HISS predicts that the (001) surface of KCuS (space group Pnma) (12.4 Å film) has an electron affinity of 2.30 eV. r²SCAN+rVV10 gives S substituting for O (2-fold site) in BaFe2B2O7 (space group R32) (1 in 28) (remark: not the ground state) a net spin moment of the cell of 40 μB and a largest spin moment on one atom of 3.866 μB. DFT-r2SCAN gives a Sb_Se center in Cu₂CdSiS₂Se₂ (space group Fmm2, orthorhombic) (1 in 8) a substitution energy of 1.94 eV. OFR2 predicts that ScPdGa5 (space group P4/mmm) has a density of states within about 0.4 eV of the Fermi level of 0.335 states/eV per atom. PBEsol+D3(BJ) gives Ca₃MgO₁₂ (space group C2, monoclinic) (remark: doubtful: it includes the strain energy of another functional's geometry) an energy of mixing from CaO3 and MgO3 in the Aea2 structure of -5.983 meV/atom. SevenNet-l3i5 (machine-learned potential) gives Zr₁₀AlSn₅ (space group C2/m, monoclinic) (close pair) an interaction energy of the pair (negative for attraction) of -0.107 eV. DFT-r2SCAN gives a neutral Zr_Sc center (site 3 of 4) in Sc₉ZrAl₂ (space group P4/mmm, tetragonal) (24-atom cell, from the pure elements) a formation energy of 0.02 eV. PET-OMAD-S+D3(BJ) (machine-learned potential) predicts that In₃AlSbP₂As (space group Ima2, orthorhombic) has a shear modulus (Hill average) of 25.71 GPa, a Young's modulus (Hill average) of 67.84 GPa, a highest zone-centre vibration of the computed cell of 373.6 cm⁻¹, an energy of mixing from In3AlP3As and In3AlSb3As in the Amm2 structure of 27.64 meV/atom, a Poisson's ratio (Hill average) of 0.319 and a Vickers hardness (empirical estimate) of 3.882 GPa. DFT-PBEsol predicts that In substituting for Nb in a sheet of NbOBr2 (1 in 8) has an electron affinity of 4.95 eV. DFT-PBEsol gives a Te_P center (6-fold site) in In₂PSb (space group P1̄, triclinic) (1 in 9) a lattice constant a of 4.051 Å, a lattice constant b of 7.653 Å, a lattice constant c of 10.44 Å, a mean distance from the doped site to its 6 nearest neighbours of 3.033 Å and a change in volume per atom of 1.455 %. DFT-PBEsol predicts that a Ca_Mg center in MgSnPAs (space group I2₁2₁2₁, orthorhombic) (1 in 10) has a substitution energy of -0.39 eV. DFT-PBEsol gives RhNi₇ (space group Fm3̄m, cubic) a density of states within about 0.4 eV of the Fermi level of 1.528 states/eV per atom, a spin polarisation near the Fermi level of -52.03 % and a largest spin moment on one atom of 0.790 μB. SevenNet-0+D3(BJ) (machine-learned potential) gives LiBa₂AgP₂ (space group P6̄m2, hexagonal) a lowest optical phonon at the zone centre (negative if imaginary) of 58.20 cm⁻¹. DFT-r2SCAN predicts that a Zn_Cu center (site 3 of 3) in Sr₂LaCu₉ (space group C2/m, monoclinic) (1 in 27) has a substitution energy of -0.34 eV. DFT-r2SCAN gives an In_Sn center in Mg₄Au₂Sn (space group R3̄m, rhombohedral) (1 in 4) a density of states within about 0.4 eV of the Fermi level of 0.320 states/eV per atom. DFT-HSE06 gives Cd2Ta2O7 (space group Fd-3m) a formation energy of -2.36 eV per atom. r²SCAN+D3(BJ) gives Zr₃TaSe₈ (space group R3̄m, rhombohedral) a lattice constant a of 7.408 Å, a lattice constant c of 18.98 Å, a density of 6.001 g/cm³, a mean distance to the nearest neighbour of 2.634 Å and a mean spacing of the layers of 6.325 Å. Experiment gives Pb0.8Sn0.2Te (alloy, Fm-3m) a band gap of 0.21 eV (300 K, p-type, near-surface region, from extrapolation of capacitance curve, electrolyte capacitance-voltage). DFT (LDA) predicts that the (100) face of Pb₄SnTe₅ (space group Immm, orthorhombic) (9.1 Å film) has a calculated smallest direct gap of 0.810 eV. DFT-r2SCAN gives the (110) face of Pb₂CdSnTe₄ (space group P4mm, tetragonal) (6.3 Å film) an electron affinity of 3.96 eV. DFT-r2SCAN predicts that the (101) surface of VCo4Al5 (space group P4/mmm) (8.3 Å film) (remark: doubtful) has a net magnetic moment of 0.35 μB per atom. DFT-HSE06 gives a Ca_Sc center (site 1 of 2) in Sc₂TiO₅ (space group Cmc2₁, orthorhombic) (1 in 12) (remark: doubtful: it includes the strain energy of another functional's geometry) a substitution energy of 4.83 eV. DFT-PBEsol gives a neutral S_As center (site 1 of 2) in Sc₆As₃PS₂ (space group C2/m, monoclinic) (36-atom cell, from the pure elements) a formation energy of -1.25 eV. OFR2 predicts that AuAg₂In (space group I4/mmm, tetragonal) has a density of states within about 0.2 eV of the Fermi level of 0.306 states/eV per atom and a mean Fermi velocity of 11.26 10⁵ m/s. DFT-r2SCAN predicts that the (010) face of MgBeSe₂ (space group Cm, monoclinic) (5.8 Å film) has a surface energy of 0.50 J/m². DFT-HSE06 gives a Pb_Si center in full-Heusler Co₂FeSi (1 in 8) a substitution energy of 3.42 eV. DFT-r2SCAN predicts that the (110) face of YSc₂Cu (space group Cmcm, orthorhombic) (12.7 Å film) has a calculated band gap of 0.00 eV. MACE-MPA-0 (machine-learned potential) predicts that TiVAs (space group P4/nmm, tetragonal) (remark: doubtful: the cell is unstable against strain in DFT) has a shear modulus (Hill average) of 54.16 GPa, a Young's modulus (Hill average) of 143.7 GPa, an elastic constant C11 of 181.0 GPa, an elastic constant C12 of 162.2 GPa, an elastic constant C13 of 73.93 GPa and an elastic constant C33 of 262.2 GPa. HSE12s gives the (010) face of CsNa₂F₃ (space group Immm, orthorhombic) (4.6 Å film) a calculated smallest direct gap of 7.381 eV. DFT-HSE06 predicts that FrCs₂NbO₄ (space group I4̄2m, tetragonal) has a density of 5.026 g/cm³, a mean distance to the nearest neighbour of 2.309 Å, a lattice constant a of 7.232 Å, a lattice constant c of 8.159 Å and a mean distance from Cs to its 4 nearest neighbours of 2.930 Å. DFT (LDA) gives BiSb₃Se₄Te₂ (space group Cm, monoclinic) a calculated band gap of 0.52 eV. DFT-PBEsol gives a P_N center (site 1 of 3) in Hf₃Cr₂C₂N₃ (space group R3m, rhombohedral) (1 in 12) a density of states within about 0.4 eV of the Fermi level of 0.454 states/eV per atom, a spin polarisation near the Fermi level of 38.37 % and a largest spin moment on one atom of 1.885 μB. DFT-r2SCAN predicts that a neutral V_Ga center (site 5 of 5) in InGa₅N₅Sb (space group P3m1, trigonal) (36-atom cell) has a mean outward shift of the defect site's first shell of neighbours of 0.123 Å and a largest shift of a host atom of 1.709 Å.